DFT results

According to DFT (PBEsol), As4Ga4InP (#160) (remark: without LO-TO splitting) has an ω_max(Γ) of 353 1/cm.